Simulation summary

Task: estimate the r²SCAN ΔSCF on r²SCAN+rVV10 geometries result for a C atom (bonded to 3 H and S) of intact adsorbed MeSH on bare Ge(100), with buckled dimers (p(2×2)) (coverage 0.78 per nm²) (remark: not checked against measurements).
Answer: initial-state part of the C 1s shift (relative to C bonded to 3 H and S in gaseous MeSH) 1.28 eV

Task: estimate the r²SCAN ΔSCF on r²SCAN+rVV10 geometries result for a C atom (bonded to H and 2 C; one of 3 alike) of intact adsorbed aniline on La2O3(0001) (hexagonal phase, clean surface) (coverage 0.83 per nm²) (remark: not checked against measurements).
Answer: initial-state part of the C 1s shift (relative to C bonded to H and 2 C in gaseous aniline, a mean over 3 such atoms) 0.89 eV

Q: What does r²SCAN ΔSCF on r²SCAN+rVV10 geometries give for a C atom (in C5CrO5; bonded to O and Cr; C-O 1.15 Å, C-Cr 1.89 Å; one of 4 alike) of the adsorbed product of the step Cr(CO)6 → Cr(CO)5* + CO on OH-terminated α-cristobalite SiO2(101) bearing 4.9 single Si–OH groups per square nanometer (coverage 0.61 per nm²) (remark: not checked against measurements; the product may have lower forms)?
A: The ΔE_IS(C 1s) relative to C bonded to O and Cr in gaseous Cr(CO)6 is -0.49 eV.

Task: estimate the r²SCAN ΔSCF on r²SCAN+rVV10 geometries result for a C atom (bonded to H and 2 C; one of 3 alike) of intact adsorbed pyridine on bare alpha-Al2O3 (0001) (coverage 0.73 per nm²) (remark: not checked against measurements).
Answer: initial-state part of the C 1s shift (relative to C bonded to H and 2 C in gaseous pyridine, a mean over 3 such atoms) 1.42 eV